Computed values

ordered Mg0.5Hg0.25Zn0.25S (P3m1), at 1 GPa
functional: WC
volume: 22.1 Å3/atom